zincblende indium monoantimonide (space group F4̄3m, no. 216), substitutional P on the Sb site, 1 out of 16
functional: PET-MAD-S 1.6 (machine-learned potential)
substitutional energy: 0.01 eV